When TiWSi4 (Amm2, no. 38) is calculated with PBE, the density ρ is 6.719 g/cm^3, the mean nearest-neighbor separation is 2.570 Å, the cell parameter a is 3.895 Å, the b-axis length is 3.382 Å, the cell length c is 12.91 Å and the W-site bond length averaged over the 10 nearest neighbours is 2.638 Å.

When gamma-silicon nitride (Fd-3m, no. 227) is calculated with PBE, the density ρ is 3.942 g/cm^3, the mean nearest-neighbor separation is 1.817 Å, the cell parameter a is 7.790 Å and the smallest separation between any silicon atom and another atom is 1.787 Å. In experiments on it, the density is 4 g/cm³ (γ) and a = 7.8 Å (γ, powder, X-ray diffraction).

We ran PBEsol on EuBi3 (P4/mmm, no. 123) (ε_biax = +1.5% in the (001) plane) and found that its density ρ is 10.78 g/cm^3 and its relative change in the (001) interplanar spacing is -2.296 %.

We ran PBEsol on ZrSi3C4 (P3m1, no. 156) and found that its density ρ is 3.958 g/cm^3, its mean nearest-neighbor separation is 1.924 Å, its cell parameter a is 3.190 Å, its cell length c is 10.64 Å and its Zr-site bond length averaged over the 4 nearest neighbours is 2.120 Å.

When In2AlGaO6 (R3, no. 146) is calculated with PBEsol, the density ρ is 6.587 g/cm^3, the mean nearest-neighbor separation is 1.957 Å, the cell parameter a is 5.209 Å, the cell length c is 13.59 Å and the In-site bond length averaged over the 6 nearest neighbours is 2.188 Å.

We ran PBE on AlBiO2Te (I4mm, no. 107) and found that its density ρ is 6.630 g/cm^3, its mean nearest-neighbor separation is 2.276 Å, its cell parameter a is 3.798 Å, its cell length c is 13.74 Å and its Al-site bond length averaged over the 4 nearest neighbours is 1.904 Å.

When InGaBi2 (P3m1) is calculated with PBE, the density ρ is 6.791 g/cm^3, the mean nearest-neighbor separation is 2.843 Å, the cell parameter a is 4.690 Å, the cell length c is 7.733 Å and the Bi-site bond length averaged over the 4 nearest neighbours is 2.883 Å.

When SnMgO2 (P4mm, no. 99) is calculated with PBE+D3(BJ), the density ρ is 4.248 g/cm^3, the mean nearest-neighbor separation is 2.057 Å, the cell parameter a is 3.864 Å, the cell length c is 4.581 Å and the Mg-site bond length averaged over the 4 nearest neighbours is 2.003 Å.

When BeCd2 (Amm2, no. 38) is calculated with PBE, the density ρ is 6.690 g/cm^3, the mean nearest-neighbor separation is 2.581 Å, the cell parameter a is 4.206 Å, the b-axis length is 2.843 Å, the cell length c is 19.42 Å and the Cd-site bond length averaged over the 12 nearest neighbours is 3.126 Å.

We ran r²SCAN on In2GaN3 (P3m1, no. 156) and found that its density ρ is 6.663 g/cm^3, its mean nearest-neighbor separation is 2.047 Å, its cell parameter a is 3.415 Å, its cell length c is 8.422 Å and its N-site bond length averaged over the 4 nearest neighbours is 2.098 Å.

When GaAlNSb (P3m1, no. 156) is calculated with PBE, the density ρ is 5.084 g/cm^3, the mean nearest-neighbor separation is 2.123 Å, the cell parameter a is 3.176 Å, the cell length c is 8.694 Å and the Sb-site bond length averaged over the 4 nearest neighbours is 3.064 Å.

When Ca2BiNbO6 (P4/mmm) is calculated with PBE, the density ρ is 5.260 g/cm^3, the mean nearest-neighbor separation is 2.221 Å, the cell parameter a is 4.237 Å, the cell length c is 8.407 Å and the Ca-site bond length averaged over the 12 nearest neighbours is 2.989 Å.

We ran PBEsol on Ba2ScNbO6 (Pmm2, no. 25) and found that its density ρ is 6.043 g/cm^3, its mean nearest-neighbor separation is 2.146 Å, its cell parameter a is 4.092 Å, its b-axis length is 8.250 Å, its cell length c is 4.140 Å and its Ba-site bond length averaged over the 12 nearest neighbours is 2.919 Å.

We ran r²SCAN on SiSn (Cm, no. 8) and found that its density ρ is 4.533 g/cm^3, its mean nearest-neighbor separation is 2.493 Å, its cell parameter a is 14.04 Å, its b-axis length is 4.210 Å, its cell length c is 6.021 Å and its ∠(a, c) of the conventional cell is 115.0 °.

When MgZn3S4 (P3m1, no. 156) is calculated with PBEsol, the density ρ is 3.617 g/cm^3, the mean nearest-neighbor separation is 2.332 Å, the cell parameter a is 3.831 Å, the cell length c is 12.59 Å and the Mg-site bond length averaged over the 4 nearest neighbours is 2.408 Å.

When Co2RuPd2Si5 (P4mm, no. 99) is calculated with PBEsol, the density ρ is 7.818 g/cm^3, the mean nearest-neighbor separation is 2.465 Å, the cell parameter a is 2.851 Å, the cell length c is 14.96 Å and the Ru-site bond length averaged over the 13 nearest neighbours is 2.637 Å.

We ran PBEsol on RhAg (Cmmm, no. 65) and found that its density ρ is 11.57 g/cm^3, its mean nearest-neighbor separation is 2.695 Å, its cell parameter a is 2.763 Å, its b-axis length is 4.628 Å, its cell length c is 4.730 Å and its Rh-site bond length averaged over the 14 nearest neighbours is 2.893 Å.

We ran r²SCAN on ThSi (thorium monosilicide) (P63/mmc, no. 194) (initially NiAs-type) and found that its density ρ is 7.575 g/cm^3, its mean nearest-neighbor separation is 3.058 Å, its cell parameter a is 4.222 Å, its cell length c is 7.387 Å and its smallest separation between any thorium atom and another atom is 3.058 Å. As measured, ThSi (orthorhombic, Pnma) has a density of 9.03 g/cm³ (theoretical density).

When Hf2ZrTiSe8 (P-42m, no. 111) is calculated with PBEsol, the density ρ is 6.943 g/cm^3, the mean nearest-neighbor separation is 2.584 Å, the cell parameter a is 6.434 Å, the cell length c is 6.516 Å and the average Se-site bond length (first coordination sphere) is 2.628 Å.

We ran PBEsol on TiCo6Al6 (P6/mmm, no. 191) and found that its density ρ is 5.758 g/cm^3, its mean nearest-neighbor separation is 2.443 Å, its cell parameter a is 4.857 Å, its cell length c is 7.952 Å and its average Al-site bond length (first coordination sphere) is 2.483 Å.

We ran PBE on RuNiAg2 (R3m, no. 160) and found that its density ρ is 10.38 g/cm^3, its mean nearest-neighbor separation is 2.624 Å, its cell parameter a is 2.758 Å, its cell length c is 27.36 Å and its Ag-site bond length averaged over the 12 nearest neighbours is 2.833 Å.

When PbSnSSe (R3m) is calculated with PBEsol, the density ρ is 5.415 g/cm^3, the mean nearest-neighbor separation is 2.712 Å, the cell parameter a is 3.886 Å, the cell length c is 30.73 Å and the Sn-site bond length averaged over the 4 nearest neighbours is 2.881 Å.

When TiReSe4 (P-6m2, no. 187) is calculated with PBE+D3(BJ), the density ρ is 7.535 g/cm^3, the mean nearest-neighbor separation is 2.533 Å, the cell parameter a is 3.393 Å, the cell length c is 12.15 Å and the Ti-site bond length averaged over the 6 nearest neighbours is 2.545 Å.

We ran r²SCAN on YScInN3 (Imm2, no. 44) and found that its density ρ is 6.205 g/cm^3, its mean nearest-neighbor separation is 2.303 Å, its cell parameter a is 3.327 Å, its b-axis length is 4.728 Å, its cell length c is 9.892 Å and its In-site bond length averaged over the 6 nearest neighbours is 2.369 Å.

We ran PBE+D3(BJ) on GaTaTe4 (P2/m, no. 10) and found that its density ρ is 7.754 g/cm^3, its mean nearest-neighbor separation is 2.780 Å, its cell parameter a is 6.243 Å, its b-axis length is 3.652 Å, its cell length c is 7.154 Å and its ∠(a, c) of the conventional cell is 92.07 °.

We ran LDA on Cd5S4Se (I4/mmm) and found that its density ρ is 6.470 g/cm^3, its mean nearest-neighbor separation is 2.663 Å, its cell parameter a is 3.823 Å, its cell length c is 27.02 Å and its Cd-site bond length averaged over the 6 nearest neighbours is 2.703 Å.

When NbC (niobium carbide) (P-6m2, no. 187) is calculated with PBEsol, the density ρ is 7.709 g/cm^3, the mean nearest-neighbor separation is 2.255 Å, the cell parameter a is 3.023 Å, the cell length c is 2.856 Å and the C-site bond length averaged over the 6 nearest neighbours is 2.255 Å. When NbC (Fm-3m) is measured, the density is 7.788 g/cm³.

We ran PBEsol on La-123 (LaBa2Cu3O7) and found that its density ρ is 6.714 g/cm^3, its mean nearest-neighbor separation is 2.103 Å, its cell parameter a is 3.866 Å, its b-axis length is 3.926 Å, its cell length c is 11.67 Å and its La-site bond length averaged over the 8 nearest neighbours is 2.495 Å. When LaBa2Cu3O7 (Pmmm) is measured, a = 3.923, c = 11.782 Å (La-123 structure, X-ray diffraction, on the paper's own axes).

We ran PBE on AlRuO3 (Pm-3m, no. 221) (remark: not the ground state) and found that its density ρ is 5.753 g/cm^3, its mean nearest-neighbor separation is 2.005 Å, its cell parameter a is 3.704 Å and its Ru-site bond length averaged over the 12 nearest neighbours is 2.619 Å.

We ran PBEsol on TaSi3C3Sn (P3m1, no. 156) and found that its density ρ is 6.353 g/cm^3, its mean nearest-neighbor separation is 1.996 Å, its cell parameter a is 3.155 Å, its cell length c is 12.73 Å and its Ta-site bond length averaged over the 4 nearest neighbours is 2.661 Å.

When D03-ordered triiron aluminide is calculated with PBE, the density ρ is 6.831 g/cm^3, the mean nearest-neighbor separation is 2.486 Å, the cell parameter a is 5.740 Å and the Al-site bond length averaged over the 8 nearest neighbours is 2.486 Å. In the lab, Fe3Al (Fm-3m) shows a density of 6720 kg/m³ (DO3, nominal Fe3Al, alloy listed with about 2.5 wt% Cr and 1 wt% Nb) and a = 5.78 Å (face-centred cubic).

When cristobalite-type BAsO4 (I-4) is calculated with PBE, the density ρ is 3.438 g/cm^3, the mean nearest-neighbor separation is 1.521 Å, the cell parameter a is 4.588 Å, the cell length c is 6.873 Å and the B-site bond length averaged over the 4 nearest neighbours is 1.481 Å. When it is measured, the density is 3.642 g/cm³ (tetragonal, calculated from X-ray cell) and a = 4.458, c = 6.796 Å.